First-principles data

zinc-blende ZnPo was studied in optB86b-vdW, where its computed HOMO-LUMO gap equals 0.000 eV.
A neutral native In interstitial (In_{i}) in AlGa4In3N8 (space group #160) (48-atom cell) was studied in BEEF-vdW, where its computed HOMO-LUMO gap equals 0.000 eV.